{"compound": "orthorhombic FeThLiH₅", "space_group": "#44", "method": "DFT (r2SCAN)", "V/N [Å³ per atom]": 10}
{"compound": "cubic Tl₃Eu", "space_group": "#221", "method": "DFT-PBE", "maximum on-site magnetic moment [μ_B]": 6.87, "saturation magnetisation μ_0M_s [T]": 0.00, "abs((N_↑ − N_↓)/(N_↑ + N_↓)) at EF [%]": 0.0, "E(lowest non-FM order) − E(FM) [meV per magnetic atom]": -9}
{"compound": "ThCo2As2", "space_group": "P4/nmm", "method": "DFT (r2SCAN)", "remark": "the magnetic order is undecided", "maximum on-site magnetic moment [μ_B]": 1.02, "saturation magnetisation μ_0M_s [T]": 0.00, "abs((N_↑ − N_↓)/(N_↑ + N_↓)) at EF [%]": 0.0, "E(lowest non-FM order) − E(FM) [meV per magnetic atom]": -1}
{"compound": "Tl2AgSbSe4", "space_group": "I-42m", "method": "r²SCAN+rVV10", "G [GPa]": 11.9, "E [GPa]": 31.4}
{"compound": "orthorhombic CdNa₄S₃", "space_group": "#44", "method": "hybrid DFT (HSE06)", "theoretical minimum direct band gap [eV]": 3.01, "density [g/cm3]": 2.54}
{"compound": "monoclinic V₂MnO₅", "space_group": "#15", "method": "r²SCAN+U", "net spin moment [Bohr magnetons per atom]": 0.0}
{"compound": "hexagonal Bi₂FeLu₆", "space_group": "#189", "method": "DFT (r2SCAN)", "net spin moment [Bohr magnetons per atom]": 0.1}
{"compound": "SrIrGe3", "space_group": "I4mm", "method": "DFT (r2SCAN)", "E_f [eV per atom]": -0.6}